First-principles data

[PBEsol] (0001) face of beta-Si3N4 carrying 6.0 NH2 sites and 6.0 NH sites per nm², band of the rock of NH2 bonded to Hf and Si (mixed with the twist of NH2 bonded to Hf and Si; one mode per cell) at the reacting site before the step N-HfCl3* + NH3 → N-HfCl2(NH2)* + HCl (earlier: HfCl4 binds at N-H and loses Cl as HCl), A_cell = 1.5 nm² (remark: not checked against measurements; less sure, as it couples to atoms that were held; rough, from few k-points): in-plane IR intensity per cell (x + y) = 150 km/mol
[rev-vdW-DF2] reaction Ni(iPr-dad)2(g) + 2 SiH4(g) → NiSi2(s) + 4 CH3CN(g) + 4 C2H4(g) + 6 H2(g), iPr-dad: 1,4-diisopropyl-1,4-diazabutadiene (remark: this method missed its lab check, putting depositions too far uphill): E_elec(products) − E_elec(reactants) = 5.85 eV, Gibbs reaction energy at 200 °C, all gases at 1 bar each = -3.31 eV, Gibbs reaction energy at 300 °C, all gases at 1 bar each = -4.97 eV, Gibbs reaction energy at 400 °C, all gases at 1 bar each = -6.63 eV
[HSE06 on r²SCAN geometries] SiGe (F-43m) with Al on 3.12% of the Ge sites (7.3×10²⁰ cm⁻³), ordered alloy, periodic array of neutral dopants, at the undoped r2SCAN lattice, no spin-orbit coupling (remark: not checked against measurements): band velocity at the Fermi surface normalized to the undoped band's (corrected for the dopant array's band folding) = 0.99, spectral weight of the unfolded band at the Fermi surface = 93 %, projection of the band onto Al atoms at the Fermi surface = 2.6 %, projected weight of the undoped band on the atom to be replaced, at the Fermi surface = 1.9 %
[LAK on r²SCAN geometries] amorphous In-Ga-Zn-O (In:Ga:Zn = 3:1:1), In atom (neighbours O at 2.04, 2.11, 2.12, 2.13 and 2.46 Å; nearest metal In at 3.33 Å; 2.45 Å from the defect) at an O vacancy (charge +1; the missing O was bonded to 2 In, 1 Ga and 1 Zn; nearest metals Ga at 1.9 Å, In at 2.4 Å, In at 2.5 Å, Zn at 2.5 Å and In at 3.6 Å) (remark: a learned potential made the glass; it may ionize in a larger cell; this form is never the stable one in HSE06): spin-up minus spin-down s-electron count in the atomic PAW sphere = 0.005 electrons, p-electron spin moment of the atom within its PAW sphere = -0.001 electrons, d component of the site-projected spin magnetisation (PAW sphere) = 0.000 electrons
[r²SCAN] am-InGaZnO4, O atom (bonded to 1 Ga and 3 Zn; 3.66 Å from the defect) at interstitial H (charge -1; as a hydroxyl; nearest metals Zn at 2.6 Å, Zn at 2.7 Å, In at 2.7 Å, In at 2.9 Å and Zn at 3.4 Å) (remark: such values missed their lab check; a learned potential made the glass; it may ionize in a larger cell; metals trap two of the electrons, and in HSE06 such forms are almost never as stable as charge +1): NQCC C_Q for ¹⁷O = 1.93 MHz, electric-field-gradient (EFG) asymmetry η = 0.80
[HSE06 ΔSCF] model structure 3 for the SiO2-on-Si(001) system, O atom (bonded to 2 Si at 1.62 Å with an angle of 152°; 2.0 Å from the defect's centre; 0.1 Å into the amorphous SiO2 from the interface) at a Si dangling bond (backed by two Si and one O) with added F (charge 0; 0.2 Å into the Si from the interface) in a stack (remark: atoms' shifts narrowly missed their lab check; one small model of the interface): oxygen 1s binding energy minus its average over the interior of the amorphous SiO2 lacking the defect = -0.79 eV
[ωB97M-V//ωB97X-D3(BJ)] the gas-phase dissociation CF3OH⁻ (in loosely held pieces) → CF2OH⁻ + F, parent molecule: trifluoromethanol (remark: not checked against measurements): dissociation energy D_0 = 4.70 eV
[r²SCAN molecular dynamics] fluorinated monoclinic HfO2(-111), with 18.3 F per nm², one impact of a neutral 25 eV H atom, incident along the normal, aimed at a point 0.1 Å from the highest Hf atom, on a line that passes 0.54 Å from F 1.8 Å above the top and 0.10 Å from Hf at the top, slab at 0 K, depths below the host's highest atom, negative above it (remark: one trajectory, not a mean): depth of the impinging particle after 0.1 fs of simulation time = -4.54 Å, depth of the impinging particle after 1 fs of simulation time = -3.91 Å, depth of the impinging particle after 2 fs of simulation time = -3.28 Å, depth of the impinging particle after 2.9 fs of simulation time = -2.65 Å, depth of the impinging particle after 3.9 fs of simulation time = -2.03 Å, depth of the impinging particle after 4.9 fs of simulation time = -1.52 Å
[CCSD(T)//ωB97X-D3(BJ)] the gas-phase ligand exchange Zn(CH3)2 + SiH3N(CH3)2 → Zn(N(CH3)2)(CH3) + SiH3CH3 (remark: not checked against measurements; its basis overbinds saddles with such heavy atoms, so the barrier is probably too low): H(TS) − H(separated reactants) at 298 K on the singlet (S = 0) surface = 66.6 kJ mol⁻¹
[transition-state theory on r²SCAN+rVV10] clean Cu(111), reaction MoCl5 → MoCl4* + Cl* at a full inhibitor layer of acetic acid (bound by AcOH → C2H3O2* + ½ H2; 6.7 per nm²), less one molecule per cell,, supercell area 1.48 nm², p_gas = 10 Pa (remark: not checked against measurements; from a constrained structure, not a true saddle; the adsorbed precursor is ionized, so this holds only at about one per cell; the inhibitors move aside, over an unknown barrier; the top may be a constrained point on the way into the layer; with estimated vibrations): Arrhenius activation energy of the reaction from the adsorbed state at 400 °C = 0.20 eV, log10 of the frequency factor for reaction of the adsorbed molecule in s⁻¹ at 400 °C = 13.1, base-10 logarithm of the unimolecular rate constant from the adsorbed state in s⁻¹ at 400 °C = 11.6, log10 of the forward rate per site in s⁻¹ at 400 °C, ignoring the reverse reaction = 4.1
[HSE06] monoclinic ZrO2 in P21/c, vacancy of O next to interstitial H, in its lowest form at each charge (remark: the supercell may bias an open shell's anisotropy; not checked against measurements): Fermi level above E_V at which the stable charge state changes between -1 and -2, for a hydrostatic volume change of -1.5% = 5.152 eV, Fermi level above E_V at which the stable charge state changes between -1 and -2, for a hydrostatic volume change of +1.5% = 5.109 eV, defect level E(-1/-2) − E_v, (001) biaxial strain of -2% = 5.340 eV, defect level E(-1/-2) − E_v, (001) biaxial strain of +2% = 4.963 eV, ε(-1/-2) − E_VBM under [100] uniaxial stress at -1% strain = 5.150 eV, ε(-1/-2) − E_VBM under [100] uniaxial stress at +1% strain = 5.095 eV
[HSE06 on r²SCAN geometries] amorphous In-Ga-Zn-O (In:Ga:Zn = 2:2:1), O atom (bonded to 2 Ga and 2 Zn at 1.92 to 2.19 Å), undefected host, quenched structure no. 4 (remark: such values missed their lab check; a learned potential made the glass): NQCC C_Q for ¹⁷O = -3.03 MHz
[ωB97M-V//ωB97X-D3(BJ)] the gas-phase ligand exchange MoOCl4 + Si2H6 → MoH(O)Cl3 + SiH3SiH2Cl (remark: not checked against measurements; part of the path wasn't followed, so the barrier may be higher): H(TS) − H(separated reactants) at 298 K on the singlet (S = 0) surface = 67.5 kJ mol⁻¹
[harmonic transition-state theory on rev-vdW-DF2] RuF4* → RuF3* + F* on C-precovered, Al-terminated RuAl(100) (7.4 C/nm²), surface cell area 1.07 nm² (remark: this method missed its lab check on clean surfaces' barriers; the surface itself rearranges; the layer rearranges into a lower form than its reference; the layer has a lower arrangement that the search missed; the search may have missed a lower arrangement of the layer; may be too fast, as any rise to the separated fragments isn't counted; further bonds break past the saddle): log10 of the backward rate constant in site⁻¹ s⁻¹ at 300 °C and unit coverages = 7.0
[r²SCAN ΔSCF on r²SCAN+rVV10 geometries] OH-terminated α-cristobalite SiO2(101) bearing 4.9 single Si–OH groups per square nanometer, In atom (bonded to 3 C, and to O of the surface) of intact adsorbed InEt3, surface coverage 0.61 nm⁻² (remark: not checked against measurements): core-level In 3d5/2 binding-energy shift (relative to In bonded to 3 C in gaseous InEt3) = -1.04 eV, initial-state part of the In 3d5/2 shift (relative to In bonded to 3 C in gaseous InEt3) = -0.40 eV, final-state (screening) part of the In 3d5/2 shift (relative to In bonded to 3 C in gaseous InEt3) = -0.64 eV
[r²SCAN+rVV10] Si dangling bond back-bonded to two O atoms and one Si atom near the SiO2/Si0.75Ge0.25(110) interface (Si0.75Ge0.25 strained to Si), 1.4 Å into the amorphous SiO2 from interface 1, total charge 0, reaction: Si-H + H2O → Si-OH + H2 (remark: one path at one site in one model; the products have a lower arrangement; not checked against measurements): reverse activation energy = 1.72 eV, ΔE = E_final − E_initial = -0.07 eV
[LAK on r²SCAN geometries] R3m InGaZnO4 with 2.78% of the O atoms replaced by F (1.4×10²¹ cm⁻³), crystal with Ga and Zn in separate layers, periodic array of neutral dopants, site beside 1 Ga and 3 Zn, at the undoped r2SCAN lattice, site symmetry m, no spin-orbit coupling (remark: not checked against measurements; another form is close in energy, and other methods may prefer it): band velocity at the Fermi surface normalized to the undoped band's (corrected for the dopant array's band folding) = 1, spectral weight of the unfolded band at the Fermi surface = 98 %, projection of the band onto F atoms at the Fermi surface = 0.6 %, projected weight of the undoped band on the atom to be replaced, at the Fermi surface = 1.2 %
[LAK on r²SCAN geometries] amorphous In-Ga-Zn-O (In:Ga:Zn = 4:2:3), O atom (bonded to 1 In and 2 Ga at 1.84 to 2.09 Å), undefected host, quenched structure no. 6 (remark: such values missed their lab check; a learned potential made the glass): NQCC C_Q for ¹⁷O = 4.87 MHz
[ωB97X-D3(BJ)] gaseous HfF, name: hafnium monofluoride: Hirshfeld charge of the hafnium atom = 0.26 e, Hirshfeld charge of the fluorine atom = -0.26 e, Hirshfeld spin population on the Hf atom = 1.00, Hirshfeld spin population on the F atom = 0.00
[r²SCAN+rVV10//rev-vdW-DF2] adsorbed cyclo[CCCHCHCHCH] on the Si-terminated tetragonal WSi2(112) surface (remark: the same calculation in rev-vdW-DF2 missed its lab check): energy of formation from CH4(g) and H2(g) = 7.24 eV
[RPBE//r²SCAN+rVV10] amorphous HfF4 (a-HfF4), reaction Hf(hfac)2* + 2 F* → Hf vacancy + HfF2(hfac)2(g) at a top Hf atom (originally bonded to 6 F), A = 1.39 nm² per surface cell (remark: not checked against measurements; a state may be metastable; one site of one small amorphous model): energy to desorb the etch product = -0.95 eV
[PBEsol ΔSCF on r²SCAN+rVV10 geometries] OH-terminated anatase TiO2(001) (4.7 terminal OH nm⁻²), Ti atom (in C4H13N2OTi; bonded to 2 N and O, and to 2 O of the surface) of the adsorbed product of the step O-Ti(NMe2)3* + H2O → O-Ti(NMe2)2(OH)* + HNMe2 (earlier: Ti(NMe2)4 binds at O-H and loses NMe2 as HNMe2), surface coverage 0.78 nm⁻² (remark: not checked against measurements; the real surface's full reconstruction is left out; the product may have lower forms; less sure for a transition metal in a compound): core-level Ti 2p3/2 binding-energy shift (relative to Ti bonded to 4 N in gaseous Ti(NMe2)4) = 1.14 eV
[r²SCAN ΔSCF on r²SCAN+rVV10 geometries] bare W(110), O atom (bonded to C, and to 2 W of the surface) of intact adsorbed acetic acid, coverage 0.88 per nm² (remark: its lab check passed, but had no case like this; at best metastable, as a reacted form is lower): binding energy E_b of the oxygen 1s level with respect to the Fermi energy after calibration to one experimental line = 531.56 eV
[r²SCAN] amorphous In-Ga-Zn-O (In:Ga:Zn = 1:1:2), O atom (bonded to 1 In, 1 Ga and 2 Zn; 2.82 Å from the defect) at an O vacancy holding two H (charge 0; as two H on metals; the missing O was bonded to 2 In and 2 Zn; nearest metals Zn at 1.8 Å, In at 2.2 Å, In at 2.4 Å, Zn at 3.0 Å and Ga at 3.4 Å) (remark: such values missed their lab check; a learned potential made the glass): NQCC C_Q for ¹⁷O = -3.13 MHz, electric-field-gradient (EFG) asymmetry η = 0.63
[RPBE ΔSCF on r²SCAN+rVV10 geometries] gaseous trichloro(methyl)silane (SiMeCl3), Si atom (bonded to C and 3 Cl), in the isolated-molecule limit: Si 2p3/2 binding energy (referenced to the vacuum level, calibrated to one measured line) = 108.93 eV, ΔE_B(Si 2p3/2) relative to Si bound to 4 H in SiH4(g) = 1.83 eV
[PBEsol] F at the Σ3 (111)[1-10] symmetric tilt grain boundary in fcc Ir, one solute atom per 0.77 nm² (remark: only its sign in r2SCAN was checked against measurements): effect of solute on work of separation, per solute atom, Rice-Wang (positive = cohesion-enhancing, negative = embrittling), without solute rearrangement to other surface sites = -2.55 eV
[r²SCAN (VASP)] InSb in F-43m, #216, substitutional Ga on the In site at the (111) intrinsic stacking fault, defect charge of 0: relaxation volume at a bulk-like site far from the fault plane = -14.7 Å³
[PBE0-D3(BJ)//ωB97X-D3(BJ)] gas-phase dissociation Te(NH2)(NEtMe) → Te(NEtMe) + NH2 (remark: not checked against measurements): BDE at 0 K = 2.13 eV
[LAK on r²SCAN geometries] 3C-SiC (F-43m) with Te on 3.7% of the C sites (1.8×10²¹ cm⁻³), periodic array of neutral dopants, at the undoped r2SCAN lattice, no spin-orbit coupling (remark: not checked against measurements; its carriers just fill a band of the ordered array, and might be free in a random alloy): E(lowest split CBM level, doped) − E_CBM(undoped) = -0.491 eV, spectral weight carried by the lowest level arising from the conduction-band-edge splitting = 89 %, doping-induced shift of the second-lowest level of the split conduction band edge = 2.037 eV, Bloch spectral weight of the next-to-lowest level of the split CB edge = 8 %
[rev-vdW-DF2 with spin-orbit coupling] a 5-layer stack of BN in Ab Ca Ac Ca Ab stacking, sites lettered from the bottom, anions in capitals (remark: not checked against measurements): V_2 − V_1 (mean electrostatic potential at each layer's atoms, layers numbered from the bottom) = -105.0 mV, V_3 − V_2 (mean electrostatic potential at each layer's atoms, layers numbered from the bottom) = -0.6 mV, V_4 − V_3 (mean electrostatic potential at each layer's atoms, layers numbered from the bottom) = 0.6 mV, V_5 − V_4 (mean electrostatic potential at each layer's atoms, layers numbered from the bottom) = 105.0 mV
[HSE06] 3C-SiC, Ar at an interstitial site, μ_i = μ_i(pure element) for every species (remark: a lower state may be missing; not checked against measurements): midgap formation energy = 13.92 eV, defect charge state q (E_F at midgap) = 2 e, E_f(q = +2, E_F = E_VBM) = 11.70 eV, E_f(q = +1, E_F = E_VBM) = 13.13 eV, E_f(q = 0, E_F = E_VBM) = 15.20 eV
[ωB97M-V/SMD//B3LYP-D4 with no outer waters] formation of [CdF(H2O)5]⁺ from [Cd(H2O)7]²⁺ and F⁻ in aqueous solution with release of 2 H2O (remark: this method missed its lab check; the method's mean absolute error on like measurements is 8.1 log units): log stability constant (log₁₀ K) at 25 °C = 12.9, Δ_rG° at 25 °C = -73.8 kJ mol⁻¹